Q: What does r2SCAN+rVV10 give for cubic TmMg (111) on top of rhombohedral CdCl2 (0001) (remark: this method failed a lab check: work of separation)?
A: The W_sep is 1.51 J/m².

Task: estimate the r2SCAN+rVV10 result for cubic ZnS (110) on top of rhombohedral CdCN2 (11-20), fit 2.
Answer: W_sep 0.646 J/m², d_min (film–substrate) 2.02 Å and interface dipole 1.15 eV

Q: What does r2SCAN+rVV10 give for trigonal La2O3 (0001) on top of monoclinic LaVO4 (010)?
A: The W_sep is 0.787 J/m², the d_min (film–substrate) is 2.29 Å and the interface dipole is -0.624 eV.

Task: estimate the r2SCAN+rVV10 result for Fe (110) bonded to AlF3 (01−12) (rhombohedral trifluoride type) (remark: this method failed a lab check: a work of adhesion's change between two substrates).
Answer: W_sep 0.640 J/m², adhesion work (no more than twice the surface energy of the metal) 0.636 J/m² and wetting angle 141 degrees

Q: What does r2SCAN+rVV10 give for tetragonal MgF2 (101) on top of rhombohedral InGaZnO4 (11-20)?
A: The W_sep is 0.580 J/m², the d_min (film–substrate) is 2.04 Å and the interface dipole is 0.217 eV.

Q: What does r2SCAN+rVV10 give for orthorhombic Co2Si (101) on top of tetragonal SnO2 (110) (remark: this method failed a lab check: work of separation)?
A: The W_sep is 2.09 J/m².

Task: estimate the r2SCAN+rVV10 result for α-Ti3AlC2 (0001) on top of cubic Li3Sb (110), fit 2 (remark: this method failed a lab check: work of separation).
Answer: W_sep 2.24 J/m²

Task: estimate the r2SCAN+rVV10 result for marcasite-type CuSe2 (101) on top of PbFCl-type LaSF (001) (remark: this method failed a lab check: work of separation).
Answer: W_sep 0.381 J/m²

Task: estimate the r2SCAN+rVV10 result for fcc Au (100) on top of bcc Cr (100).
Answer: W_sep 3.71 J/m², d_min (film–substrate) 2.76 Å and ΔΦ (film relative to the substrate) 1.23 eV

Task: estimate the r2SCAN+rVV10 result for fluorite CaF2 (111) on top of orthorhombic MoO3 (100), fit 2.
Answer: W_sep 0.155 J/m², d_min (film–substrate) 2.66 Å and interface dipole -0.0780 eV

Q: What does r2SCAN+rVV10 give for fcc Pt (100) on top of cubic CsCl (110) (remark: this method failed a lab check: work of separation)?
A: The W_sep is 0.683 J/m².

Q: What does r2SCAN+rVV10 give for cubic NaBr (110) on top of cubic La2O3 (110)?
A: The W_sep is 0.725 J/m², the d_min (film–substrate) is 2.26 Å and the interface dipole is 1.03 eV.

Task: estimate the r2SCAN+rVV10 result for CuPd (110) bonded to HfO2 (210) (polar orthorhombic hafnia structure) (remark: this method failed a lab check: a work of adhesion's change between two substrates).
Answer: W_sep 1.42 J/m², adhesion work (no more than twice the surface energy of the metal) 1.42 J/m² and wetting angle 106 degrees

Q: What does r2SCAN+rVV10 give for fcc Au (100) on top of trirutile ZnSb2O6 (100) (remark: this method failed a lab check: work of separation)?
A: The W_sep is 0.869 J/m².

Task: estimate the r2SCAN+rVV10 result for cubic Ca (100) on top of cubic TaC (100).
Answer: W_sep 1.40 J/m², d_min (film–substrate) 2.54 Å and ΔΦ (film relative to the substrate) -0.736 eV

Task: estimate the r2SCAN+rVV10 result for I4/mmm ZrAl3(001) on Fm-3m LiH(100) (remark: this method failed a lab check: work of separation).
Answer: W_sep 1.27 J/m²